We ran r2SCAN+rVV10 on orthorhombic HgMgCd4Se4Te2 [Pmm2] and found that its calculated band gap is 0.7 eV.
When trigonal Cu5MgS5Se [P3m1] ((0001) in-plane biaxial strain of -1.5%) is calculated with PBEsol+DMFT, the calculated band gap is 0.0 eV.